Calculations on Zn2SbBr [P3m1, no. 156] with rev-vdW-DF2 (remark: doubtful) yield a Fermi velocity averaged over the Fermi surface of 3.873 10⁵ m/s.
Calculations on AuIn [P3m1, no. 156] with r²SCAN (remark: doubtful) yield a Fermi velocity averaged over the Fermi surface of 8.809 10⁵ m/s.
With GGA-PBE, we obtain for TiNbRu2 [Fm-3m, no. 225] (pressurized to 15 GPa) a Fermi velocity averaged over the Fermi surface of 3.555 10⁵ m/s.
With LDA, we obtain for AgCuIn [P3m1, no. 156] (remark: doubtful) a Fermi velocity averaged over the Fermi surface of 10.05 10⁵ m/s.